- sodium metaantimonite (space group Pca2₁): GGA-PBE calculated E_gap 3.44 eV